Calculated properties

| crystal | case | theory | remark | fraction of reflected electrons with conserved in-plane wavevector | fraction of electrons undergoing interband reflection |
|---|---|---|---|---|---|
| Ta adatom on fcc Ir(100), one per surface cell | 118 Å² surface cell | DFT (r2SCAN) | not checked against measurements | 0.71 | 0.28 |
| Si-terminated fluorite CoSi2(100) with a flat, clean surface | 113 Å² surface cell | DFT (r2SCAN) | not checked against measurements; the bare face reconstructs in this cell | 0.51 | 0.45 |
| Al-terminated θ-CuAl₂(110) surface with one O adatom per supercell | cut with its top layer 1.35 Å above the next (Al) layer, termination variant 1, 163 Å² surface cell | DFT (r2SCAN) | not checked against measurements | 0.81 | 0.23 |
| bcc Mo(111) slab with one H adsorbate atom per surface supercell | 155 Å² surface cell | DFT (r2SCAN) | not checked against measurements | 0.92 | 0.47 |
| D513 Ni2Al3(11-20) with one adsorbed H atom per cell | 135 Å² surface cell | DFT (r2SCAN) | not checked against measurements | 0.92 | 0.16 |